H loss from Si3H8* to form SiH3SiH2SiH2* and H* on the Si-terminated (112) facet of tetragonal-phase MoSi2 already carrying 16.9 Si adatoms per nm², periodic surface cell of 1.24 square nanometres; rev-vdW-DF2 (remark: this method missed its lab check on clean surfaces' barriers; the layer has a lower arrangement that the search missed; the surface itself rearranges; counts from the reactant's rearranged layer); TS energy vs. gas-phase reactant -0.14 eV; coverage-induced shift of the transition-state energy from its clean-surface value, both relative to the gas phase 0.10 eV
Al(N(CH3)2)2(acac)* → Al(N(CH3)2)(acac)* + N(CH3)2* on the Al/Rh-terminated RhAl(110) surface, acac: acetylacetonate; RPBE//rev-vdW-DF2 (remark: the top lies below the separated reactants or products); TS energy vs. gas-phase reactant 0.06 eV